Formula, Case, Theory, Remark, Result
a free-standing (111) film of 8 cation layers cut from monoclinic (P21/c) Hf0.5Zr0.5O2, "Hf and Zr in alternate planes, in-plane lattice relaxed, with areas as cut, bare", r2SCAN+rVV10, not checked against measurements, average bond length of 2-fold coordinated O at the surface with the higher vacuum level 1.99 Å; average net Bader charge of O with 2 cation neighbors at the face with the higher E_vac -1.26 e; average bond length of 3-fold coordinated O at the surface with the higher vacuum level 2.14 Å; average net Bader charge of O with 3 cation neighbors at the face with the higher E_vac -1.33 e; average bond length of 4-fold coordinated O at the surface with the higher vacuum level 2.20 Å; average net Bader charge of O with 4 cation neighbors at the face with the higher E_vac -1.34 e
unsupported 5-cation-layer HfO2 (111) slab cleaved from the monoclinic P21/c phase, "biaxially strained by +1.5%, no adsorbates", r2SCAN+rVV10, not checked against measurements, average bond length of 2-fold coordinated surface O 2.00 Å; average net atomic charge (Bader) of surface oxygen with 2 cation neighbors -1.26 e; average bond length of 3-fold coordinated surface O 2.15 Å; average net atomic charge (Bader) of surface oxygen with 3 cation neighbors -1.33 e; average bond length of 4-fold coordinated surface O 2.21 Å; average net atomic charge (Bader) of surface oxygen with 4 cation neighbors -1.34 e
"slab model of the orthorhombic Pca21 ZrO2 (001) surface (free-standing, 6 cation layers)", "polar axis: c, biaxial strain: +3%, adsorbates: none, face labels: by as-cut polarization", r2SCAN+rVV10, "not checked against measurements; the film left that phase as it relaxed, and what it became depends on the search", "average bond length of 2-fold coordinated O at the negative polar surface 1.98 Å; avg. O Bader charge (bound to 2 cations, negative polar face) -1.21 e; average bond length of 4-fold coordinated O at the negative polar surface 2.27 Å; avg. O Bader charge (bound to 4 cations, negative polar face) -1.39 e"